First-principles data

Q: What does r2SCAN+rVV10 give for Ca3Rb2Si4Te4O24 in #148?
A: The E_compound − E_competing phases is 39 meV atom⁻¹.

Task: estimate the RPBE result for the (112) surface of Rh2MnSb in I4/mmm.
Answer: O adsorption energy (RPBE) 0.67 eV, RPBE adsorption energy of CO -1.53 eV and RPBE ΔΔE_ads (O − CO) 2.21 eV

Q: What does r2SCAN give for LuSc2WRu4 intermetallic in #139?
A: The G is 96 GPa and the Young's modulus is 246 GPa.

Q: What does r2SCAN give for the (110) facet of hafnium rhenium nitride Hf3Re2N in #213?
A: The specific surface energy is 2.5 J m⁻².

Experiment gives SrCrO3 (tetragonal perovskite, P4/mmm) an ordered moment of 0.8 μB (for Cr, minority tetragonal phase).
Task: estimate the r2SCAN+U result for strontium chromite in #123.
Answer: largest atomic magnetic moment 1.62 μB, saturation magnetic polarisation Js 0.00 T and energy of the lowest non-ferromagnetic order relative to the ferromagnetic state -58 meV per magnetic atom

Task: estimate the r2SCAN+rVV10 result for the (120) surface of VSe2 in Pnnm (remark: may be polar).
Answer: specific surface energy 0.8 J m⁻²

Task: estimate the r2SCAN result for Sc3ON2 in #12.
Answer: specific surface energy of the easiest face in its most favourable termination 1.40 J m⁻²

Task: estimate the r2SCAN result for the (10-13) facet of BaPd2Sn intermetallic in #194.
Answer: work function Φ 3.3 eV

Task: estimate the r2SCAN result for FeSnB2O6 in #148.
Answer: magnetic moment 0.0 Bohr magnetons per atom

Task: estimate the r2SCAN+U result for MnK2BAsO6 in #4.
Answer: largest atomic magnetic moment 4.08 μB, saturation magnetic polarisation Js 0.00 T and energy of the lowest non-ferromagnetic order relative to the ferromagnetic state -3 meV per magnetic atom

Q: What does HSE06 give for In3Tl2KTe2Se4 in #140?
A: The calculated direct band gap is 1.68 eV and the calculated fundamental gap including spin–orbit effects is 1.40 eV.

Q: What does r2SCAN give for the molybdenum gallium boride Mo4GaB4 in #115?
A: The formation energy is -0.4 eV atom⁻¹.